Simulation summary

* Ti(C12H23P)2Cl4 crystal (C12H23P: SMILES C1CCC(PC2CCCCC2)CC1), crystalline molecular solid, P21/c symmetry, primitive-cell Z = 2: rev-vdW-DF2 (remark: this method missed its lab check on differences between like compounds; melting and decomposition are ignored; this method overstates metal-organics' vapor pressures, on average over tenfold; this functional's sublimation energies depend on the pseudopotentials) decadic logarithm of the saturation pressure p_sat in Pa at 25 °C -16.1, decadic logarithm of the saturation pressure p_sat in Pa at 275 °C 0.5, decadic logarithm of the saturation pressure p_sat in Pa at 325 °C 2.2, decadic logarithm of the saturation pressure p_sat in Pa at 375 °C 3.5, temperature giving 1 Torr saturation vapor pressure over the solid 597 K
* solid Mo(C4H7)(C5H5)(CO)2 (C4H7 has SMILES C=C([CH2-])C), molecular solid, space group: P21/c, formula units per primitive cell: 4, packing: hypothetical, from the Cr analog: r²SCAN-D4//rev-vdW-DF2 (remark: the same calculation in rev-vdW-DF2 missed its lab check on differences between like compounds; melting and decomposition are ignored; this method overstates metal-organics' vapor pressures, on average over tenfold) decadic logarithm of the saturation pressure p_sat in Pa at 25 °C 0.3, decadic logarithm of the saturation pressure p_sat in Pa at 50 °C 1.5, decadic logarithm of the saturation pressure p_sat in Pa at 100 °C 3.4, decadic logarithm of the saturation pressure p_sat in Pa at 150 °C 4.8, temperature giving 1 Torr saturation vapor pressure over the solid 338 K
* bulk solid OsOF5, molecular crystal, space group Pna2₁ (C₂ᵥ⁹, No. 33), Z = 4: r²SCAN-D4//rev-vdW-DF2 (remark: the same calculation in rev-vdW-DF2 missed its lab check on differences between like compounds; melting and decomposition are ignored) decadic logarithm of the saturation pressure p_sat in Pa at -125 °C -3.3, decadic logarithm of the saturation pressure p_sat in Pa at -75 °C 1.1, decadic logarithm of the saturation pressure p_sat in Pa at -25 °C 3.7, decadic logarithm of the saturation pressure p_sat in Pa at 25 °C 5.4, temperature giving 1 Torr saturation vapor pressure over the solid 215 K
* solid Hg(S2CNMe2)2, molecular crystal, space group C2/c, 2 formula units per primitive cell: rev-vdW-DF2 (remark: this method missed its lab check on differences between like compounds; melting and decomposition are ignored; this method overstates metal-organics' vapor pressures, on average over tenfold; the molecule's bonding changes as it leaves the crystal; a very soft mode may overstate the entropy and pressure; this functional's sublimation energies depend on the pseudopotentials) decadic logarithm of the saturation pressure p_sat in Pa at 25 °C -8.9, decadic logarithm of the saturation pressure p_sat in Pa at 175 °C 0.3, decadic logarithm of the saturation pressure p_sat in Pa at 225 °C 2.1, decadic logarithm of the saturation pressure p_sat in Pa at 275 °C 3.5, temperature giving 1 Torr saturation vapor pressure over the solid 500 K
* Ga(C5H7O2)3(cr), molecular solid, space group: P21/c, formula units per primitive cell: 4, packing: hypothetical, from the Al analog: PBE0-D4//rev-vdW-DF2 (remark: the same calculation in rev-vdW-DF2 missed its lab check on differences between like compounds; melting and decomposition are ignored; this method overstates metal-organics' vapor pressures, on average over tenfold; a very soft mode may overstate the entropy and pressure) decadic logarithm of the saturation pressure p_sat in Pa at 25 °C -1.7, decadic logarithm of the saturation pressure p_sat in Pa at 75 °C 1.5
* solid Ti(C5H4tBu)2Cl2, molecular solid, space group P212121, 4 formula units in the primitive cell: r²SCAN-D4//rev-vdW-DF2 (remark: the same calculation in rev-vdW-DF2 missed its lab check on differences between like compounds; melting and decomposition are ignored; this method overstates metal-organics' vapor pressures, on average over tenfold) decadic logarithm of the saturation pressure p_sat in Pa at 25 °C -4.6, decadic logarithm of the saturation pressure p_sat in Pa at 200 °C 3.1, decadic logarithm of the saturation pressure p_sat in Pa at 250 °C 4.4, decadic logarithm of the saturation pressure p_sat in Pa at 300 °C 5.4, temperature giving 1 Torr saturation vapor pressure over the solid 439 K
* solid C18H45B3N6 (SMILES CC(C)N(B1NB(N(C(C)C)C(C)C)NB(N(C(C)C)C(C)C)N1)C(C)C), molecular crystal, C1c1, 2 formula units per primitive cell: rev-vdW-DF2 (remark: this method missed its lab check on differences between like compounds; melting and decomposition are ignored; this functional's sublimation energies depend on the pseudopotentials) decadic logarithm of the saturation pressure p_sat in Pa at 25 °C -6.1, decadic logarithm of the saturation pressure p_sat in Pa at 125 °C 0.0, decadic logarithm of the saturation pressure p_sat in Pa at 175 °C 2.0, decadic logarithm of the saturation pressure p_sat in Pa at 225 °C 3.6, temperature giving 1 Torr saturation vapor pressure over the solid 452 K